bare TiN(100), reaction MoCl5 → MoCl4* + Cl* at a full inhibitor layer of phenol (bound by phenol → C6H5O* + ½ H2; 5.6 per nm²), 1.78 nm² cell, gas at 10 Pa; transition-state theory on rev-vdW-DF2//r2SCAN+rVV10 (remark: not checked against measurements; from a constrained structure, not a true saddle; its electronic state is in doubt; the adsorbed precursor is ionized, so this holds only at about one per cell; the final products' energy is unknown; the top may be a constrained point on the way into the layer; with estimated vibrations); log10 of the net rate per site in s⁻¹ at 250 °C, ignoring competing reactions -43.2; log10 of the net rate per site in s⁻¹ at 400 °C, ignoring competing reactions -34.1; log10 of the net rate per site in s⁻¹ at 550 °C, ignoring competing reactions -28.3
amorphous HfO2 surface bearing 6.7 OH groups per nm², reaction [C6H6N]* + ZnEt2 → Et* + [C6H6N]ZnEt (ZnEt2 = diethylzinc) at a full inhibitor layer of aniline (bound by aniline + OH* → C6H6N* + H2O; 4.2 per nm²), less one molecule per cell,, 10 Pa gas pressure, 1.19 nm² cell; transition-state theory on r2SCAN+rVV10 (remark: not checked against measurements; no saddle was found; one patch of a glass that a learned potential made; the products lie above the transition state; with estimated vibrations); log10 of the net rate per site in s⁻¹ at 150 °C, ignoring competing reactions -10.4; log10 of the net rate per site in s⁻¹ at 250 °C, ignoring competing reactions -7.7; log10 of the net rate per site in s⁻¹ at 350 °C, ignoring competing reactions -5.8
bare W(110), reaction SiH3(NiPr2) → SiH3* + NiPr2* (SiH3(NiPr2) = (diisopropylamino)silane) at a full inhibitor layer of aniline (bound by aniline → C6H6N* + ½ H2; 2.7 per nm²), 1.48 nm² cell, gas at 10 Pa; transition-state theory on r2SCAN+rVV10 (remark: not checked against measurements; from a constrained structure, not a true saddle; other bonds change too; the inhibitors move aside, over an unknown barrier; the product can fall back, so it assumes a further step that takes 1 s; with estimated vibrations); log10 of the net rate per site in s⁻¹ at 150 °C, ignoring competing reactions -29.0; log10 of the net rate per site in s⁻¹ at 250 °C, ignoring competing reactions -23.4; log10 of the net rate per site in s⁻¹ at 350 °C, ignoring competing reactions -20.0
amorphous SiO2 with 4.1 OH per nm², reaction O-H* + TiI4 → O-TiI3* + HI at a full inhibitor layer of (dimethylamino)trimethylsilane (bound by SiMe3(NMe2) + H* → SiC3H9* + C2H7N; 2.8 per nm²), less one molecule per cell,, 1.45 nm² cell, gas at 10 Pa; transition-state theory on rev-vdW-DF2//r2SCAN+rVV10 (remark: not checked against measurements; one patch of a glass that a learned potential made; the slab has a lower form; with estimated vibrations); log10 of the net rate per site in s⁻¹ at 250 °C, ignoring competing reactions -5.0; log10 of the net rate per site in s⁻¹ at 400 °C, ignoring competing reactions -4.1; log10 of the net rate per site in s⁻¹ at 550 °C, ignoring competing reactions -3.5